HSE12s gives NaHg₂GaS₄ (P1) a computed band gap of 1.72 eV.